Calculated properties

Formula, Space group, Functional, Cell volume per atom [Å³ per atom]
Na7Be8GaCmO4(AsO4)7, "C2, monoclinic", PBE0, 12